First-principles data

r2SCAN+rVV10 predicts that Ce$_{2}$Cs$_{2}$S$_{5}$ (Cmce) has a gap slope with pressure of 1.1 meV/GPa, a calculated gap slope with log volume of -0.05 eV, a calculated least direct gap slope with log volume of -0.08 eV and a hydrostatic bulk modulus of 43.4 GPa.
DFT (r2SCAN) predicts that Tl$_{2}$PtC$_{4}$N$_{4}$ (P2$_{1}$/c) has a gap slope with pressure of -236 meV/GPa, a calculated gap slope with log volume of 4.24 eV, a calculated least direct gap slope with log volume of 3.65 eV and a hydrostatic bulk modulus of 17.9 GPa.
r2SCAN+rVV10 gives C16H10Cl4O6Zn (P-1) a gap slope with pressure of -49.7 meV/GPa, a calculated gap slope with log volume of 0.74 eV, a calculated least direct gap slope with log volume of 0.82 eV and a hydrostatic bulk modulus of 14.8 GPa.
DFT (r2SCAN) gives dipotassium tetrafluorozincate (K$_{2}$ZnF$_{4}$) (I4/mmm) a gap slope with pressure of 20.1 meV/GPa, a calculated gap slope with log volume of -1.06 eV, a calculated least direct gap slope with log volume of -3.70 eV and a hydrostatic bulk modulus of 53.0 GPa.
r2SCAN+U predicts that HfCrSr$_{2}$O$_{6}$ (I4/m) has a gap slope with pressure of 2.7 meV/GPa, a calculated gap slope with log volume of -0.48 eV, a calculated least direct gap slope with log volume of -0.48 eV, a log moment slope with log volume of 0.45 and a hydrostatic bulk modulus of 177 GPa.
r2SCAN+rVV10 gives C$_{22}$H$_{28}$Cl$_{6}$O$_{9}$ (R3m) a gap slope with pressure of -42.8 meV/GPa, a calculated gap slope with log volume of 0.62 eV, a calculated least direct gap slope with log volume of 0.46 eV and a hydrostatic bulk modulus of 14.5 GPa.
DFT (r2SCAN) predicts that TaAgBa$_{2}$O$_{6}$ (Fm$\bar{3}$m) has a gap slope with pressure of 16.7 meV/GPa, a calculated gap slope with log volume of -2.30 eV, a calculated least direct gap slope with log volume of -2.03 eV, a log moment slope with log volume of -0.64 and a hydrostatic bulk modulus of 138 GPa.
DFT (r2SCAN) predicts that Li6Ge2O7 (P21/c) has a gap slope with pressure of 45.5 meV/GPa, a calculated gap slope with log volume of -3.71 eV, a calculated least direct gap slope with log volume of -3.71 eV and a hydrostatic bulk modulus of 81.5 GPa.